Se6TeTi2 in No. 12, free-standing 2D crystal, 2 monolayers
functional: MS-B86bl
electron affinity χ: 4.99 eV

Cu3La2MgZn4 in No. 115, neutral copper vacancy defect (5-fold site), vs. pure elements, 30 atoms/cell
functional: DFT (PBEsol)
formation enthalpy: 0.69 eV